neodymium metaphosphate (NdP3O9) in C2221, No. 20
functional: r²SCAN
remark: without LO-TO splitting
top optical phonon: 1281 cm⁻¹

Bi2Ca2SeSr2 in I4/mmm, No. 139, free holes
functional: r²SCAN+SOC
remark: The undoped crystal's own electrons and holes change the coefficient by 10 μV/K or more up to 10¹⁸ per cm³ at 900 K, and the second set's often at heavier doping and lower temperature too. Those values hang on the gap, and on giving electrons and holes the same relaxation time. r2SCAN usually makes a gap too narrow. HSE06 gives these bands a gap of 0.48 eV
Seebeck coefficient at 900 K (doping 1e+18 per cm³): 213 μV/K
Seebeck coefficient at 900 K (doping 1e+19 per cm³): 335 μV/K
Seebeck coefficient at 900 K (doping 1e+20 per cm³): 176 μV/K
Seebeck coefficient at 900 K (doping 1e+21 per cm³): 49 μV/K

As2Se2Te in R-3m, No. 166, free holes
functional: r²SCAN+SOC
remark: The undoped crystal's own electrons and holes change the coefficient by 10 μV/K or more up to 10¹⁹ per cm³ at 600 K and up to 10²⁰ at 900 K, and the second set's often at heavier doping and lower temperature too. Those values, of which some even have their sign reversed, hang on the gap, and on giving electrons and holes the same relaxation time. r2SCAN usually makes a gap too narrow. HSE06 gives these bands a gap of 0.52 eV
Seebeck coefficient at 900 K (doping 1e+18 per cm³): -102 μV/K
Seebeck coefficient at 900 K (doping 1e+19 per cm³): -23 μV/K
Seebeck coefficient at 900 K (doping 1e+20 per cm³): 262 μV/K
Seebeck coefficient at 900 K (doping 1e+21 per cm³): 144 μV/K

Li5O5Sb in C2/m, No. 12, electron carriers
functional: HSE06+SOC
Seebeck coefficient at 600 K (doping 1e+18 per cm³): -507 μV/K
Seebeck coefficient at 600 K (doping 1e+19 per cm³): -311 μV/K
Seebeck coefficient at 600 K (doping 1e+20 per cm³): -134 μV/K

AlO3Ti in P1, No. 1
functional: r²SCAN+U and HSE06
remark: signs depend on the cell's orientation
piezoelectric strain coefficient (d31): -0.4 pC/N
piezoelectric strain coefficient (d32): 0.3 pC/N
piezoelectric strain coefficient (d33): 0.4 pC/N
piezoelectric strain coefficient (d34): 1.5 pC/N
piezoelectric strain coefficient (d35): -2.7 pC/N
piezoelectric strain coefficient (d36): 2.0 pC/N

Ca2PdPt2 in Immm, No. 71
functional: PBEsol+SOC
resistivity at 300 K: 17 μΩ cm

ordered CdSn0.5Ge0.5P2 in I-4, No. 82, 600 K
functional: r²SCAN
frequency below which heat is carried (50%): 37 cm-1
frequency below which heat is carried (90%): 80 cm-1

rock-salt zirconium mononitride in Fm-3m, No. 225
functional: r²SCAN
resistivity at 300 K: 14 μΩ cm
lab value: resistivity 21 μΩ cm (fcc)

Bi6CaO20V4 in P-1, No. 2, free holes
functional: r²SCAN+SOC
Seebeck coefficient at 600 K (doping 1e+18 per cm³): 722 μV/K
Seebeck coefficient at 600 K (doping 1e+19 per cm³): 523 μV/K
Seebeck coefficient at 600 K (doping 1e+20 per cm³): 324 μV/K
Seebeck coefficient at 600 K (doping 1e+21 per cm³): 119 μV/K

Zn2(TeO3)F2 in Pnma
functional: HSE06
electronic permittivity: 3.36
refractive index: 1.83
birefringence: 0.093
reflectance below the gap: 0.086
electronic polarisability: 10.4 Å³ per formula unit

NiRhBO5 in P-1
functional: r²SCAN+U
rms displacement at 298 K (B, a): 0.062 Å
rms displacement at 298 K (B, b): 0.063 Å
rms displacement at 298 K (B, c): 0.069 Å
rms displacement at 298 K (O, a): 0.066 Å
rms displacement at 298 K (O, b): 0.071 Å
rms displacement at 298 K (O, c): 0.073 Å

Li2O3Ta in Immm, No. 71
functional: r²SCAN
mean phonon frequency (Li): 381 cm-1
mean phonon frequency (Ta): 154 cm-1
mean phonon frequency (O): 434 cm-1

AgAlSi3O8 in P-1
functional: r²SCAN
rms displacement along one axis at 298 K (Ag): 0.173 Å
rms displacement along one axis at 298 K (Al): 0.084 Å
rms displacement along one axis at 298 K (Si): 0.083 Å
rms displacement along one axis at 298 K (O): 0.118 Å

Cr4CuGaSe8 in F-43m, No. 216, 300 K
functional: r²SCAN
cubic forces at classical thermal displacements percent of harmonic: 17
four phonon percent of heat carrying phonons scattering: 6
tunnelling percent of conductivity: 2

Na3Mg2P5O16 in P2/c, at 600 K
functional: r²SCAN
cubic forces at classical thermal displacements percent of harmonic: 19
four phonon percent of heat carrying phonons scattering: 31
tunnelling percent of conductivity: 65

ferrosoferric oxide (Fe3O4) in Imma, No. 74, Fe 2p3/2
functional: r²SCAN+U
binding energy from the valence band top: 710.53 eV

Br7Nb3Se in P3m1, No. 156, 300 K
functional: r²SCAN+rVV10
median speed (heat carriers along the best direction): 1.9 km/s
median lifetime (heat carriers along the best direction): 19 ps

barium selenite (BaSeO3) in P21/m, No. 11
functional: r²SCAN
mean on site force constant (Ba): 85 N/m
mean on site force constant (Se): 583 N/m
mean on site force constant (O): 207 N/m

cobalt aluminum oxide spinel, 600 K
functional: r²SCAN+U
frequency below which heat is carried (50%): 113 cm-1
frequency below which heat is carried (90%): 334 cm-1

MgPTe3 in C2/m, holes
functional: HSE06+SOC
Seebeck coefficient at 900 K (doping 1e+18 per cm³): 697 μV/K
Seebeck coefficient at 900 K (doping 1e+19 per cm³): 500 μV/K
Seebeck coefficient at 900 K (doping 1e+20 per cm³): 304 μV/K
Seebeck coefficient at 900 K (doping 1e+21 per cm³): 119 μV/K

BaBi6O20P4 in P-1, No. 2
functional: r²SCAN
energy of formation: -2.1 eV per atom

AlCuMg14O16 in Pmmm, No. 47
functional: r²SCAN
vibrational free energy (50 K): 73 meV/atom
vibrational free energy (100 K): 72 meV/atom
vibrational free energy (200 K): 67 meV/atom
vibrational free energy (298 K): 55 meV/atom
vibrational free energy (600 K): -15 meV/atom
vibrational free energy (1000 K): -164 meV/atom

CaMn2SnO6 in R3
functional: r²SCAN+U and HSE06
highest polar longitudinal frequency: 629 cm-1

Bi2Mg2Sr in P-3m1, No. 164
functional: HSE06+SOC
undoped Seebeck coefficient with scattering by density of states (300 K): -820 μV/K
undoped Seebeck coefficient with scattering by density of states (600 K): -422 μV/K
undoped Seebeck coefficient with scattering by density of states (900 K): -255 μV/K